First-principles data

formula  space group  theory  atomic volume [Å3/atom]
Mg2Ir2Zn3  C2/m  r2SCAN  16.0
CaAcInBr6 (calcium actinium indium bromide)  P-31c  r2SCAN+rVV10  38.0
Cr2VI6 (chromium vanadium iodide)  C2/m  r2SCAN+U+rVV10  33.3
AmCO3F  P-62m  r2SCAN  11.8
Y2HfCo9 intermetallic  R-3m  r2SCAN  14.1
Ti2VPt intermetallic  P4_2/mmc  r2SCAN  15.1
Ba3Ni2O6  I4/mmm  r2SCAN+U  15.2
Ba2AlAmO5 (barium aluminum americium oxide)  P2_1  r2SCAN  16.5
La4Ni3Ge8 (lanthanum nickel germanide)  Pmm2  r2SCAN  20.5
Fe5Co6Ge (iron cobalt germanide)  Immm  r2SCAN  11.5
TlS3Br  P-1  r2SCAN+rVV10  28.5
K3Sr2US6 (potassium strontium uranium sulfide)  C2/m  r2SCAN+rVV10  27.7
NbVNi4 intermetallic  C2/m  r2SCAN  12.0
RbScI4 (rubidium scandium iodide)  C2/c  r2SCAN+rVV10  51.4
NaCoBr3 (sodium cobalt bromide)  Ama2  r2SCAN+U+rVV10  30.3
CsFeScS3  Cmcm  r2SCAN  25.0